r2SCAN with HSE06 band edges predicts that an interstitial Cu atom in cubic CeO2 (under the most favourable growth conditions for the dopant, Δμ_Cu = 0 eV relative to the elemental phase) (remark: a lower state may be missing; not checked against measurements) has a formation energy at the VBM for charge state +3 of -2.29 eV, a formation energy at the VBM for charge state +2 of -1.46 eV, a formation energy at the VBM for charge state +1 of -0.06 eV and a formation energy ΔE_f with the Fermi level at the center of the bandgap of 1.76 eV.
r2SCAN+rVV10 with HSE06 band edges predicts that Br on a lattice site in trigonal Te (No. 152) (under the most favourable growth conditions for the dopant, Δμ_Br = -1.08 eV and Δμ_Te = 0 eV relative to the elemental phases) (remark: an unsure finite-size correction; not checked against measurements) has a formation energy at the VBM for charge state +1 of 0.82 eV, a formation energy at the VBM for charge state 0 of 1.32 eV, a formation energy at the VBM for charge state -1 of 1.87 eV and a formation energy ΔE_f with the Fermi level at the center of the bandgap of 1.13 eV.
r2SCAN with HSE06 band edges gives an interstitial Pt atom in Si (under the most favourable growth conditions for the dopant, Δμ_Pt = -1.38 eV relative to the elemental phase) (remark: a lower state may be missing; the defect may not keep this charge in a larger cell; not checked against measurements) a formation energy at the VBM for charge state +2 of 2.66 eV, a formation energy at the VBM for charge state +1 of 2.56 eV and a formation energy at the VBM for charge state -1 of 4.05 eV.
r2SCAN+rVV10 with HSE06 band edges gives Cl replacing Te in rhombohedral Sb2Te3 (3a site, 6-fold coordinated by Sb, average neighbour distance 3.17 Å, at the chemical potentials giving the lowest formation energy, μ_Cl = -1.46 eV and μ_Te = -0.22 eV referenced to the elements) (remark: an unsure finite-size correction; not checked against measurements) a formation energy at the VBM for charge state +1 of 0.19 eV, a formation energy at the VBM for charge state -1 of 1.14 eV and a formation energy ΔE_f with the Fermi level at the center of the bandgap of 0.40 eV.
r2SCAN with HSE06 band edges predicts that Er replacing C in 3C-SiC (No. 216) (Δμ_Er = 0 eV, Δμ_C = 0 eV, relative to the elemental phases) (remark: not converged with the cell's size; an unsure finite-size correction; the guest's 4f shell is frozen; not checked against measurements) has a formation energy at the VBM for charge state +4 of 5.11 eV and a formation energy at the VBM for charge state +3 of 5.48 eV.
r2SCAN with HSE06 band edges gives an interstitial Ru atom in wurtzite BeO (under the most favourable growth conditions for the dopant, Δμ_Ru = 0 eV relative to the elemental phase) (remark: a lower state may be missing; an unsure finite-size correction; not checked against measurements) a formation energy at the VBM for charge state +5 of 0.01 eV, a formation energy at the VBM for charge state +4 of 0.10 eV, a formation energy at the VBM for charge state +3 of 0.67 eV, a formation energy at the VBM for charge state +2 of 2.51 eV, a formation energy at the VBM for charge state -3 of 36.65 eV and a formation energy at the VBM for charge state -4 of 44.56 eV.
HSE gives P replacing Zn in ZnTe (zinc telluride) (atoms exchanged with reservoirs of the pure elements) (remark: not checked against measurements) a formation energy at the VBM for charge state -3 of 9.05 eV.
r2SCAN with HSE06 band edges + a hydrogenic model with r2SCAN's band mass gives H on O's site in Zn2SnO4 (P4122) (on the 8d site with 3 Zn + 1 Sn neighbours at a mean 2.04 Å, in the growth that favours it most, with chemical potentials relative to the elements of -0.71 eV for H and -2.81 eV for O) (remark: not checked against measurements) a formation energy at the VBM for charge state 0 of 2.14 eV.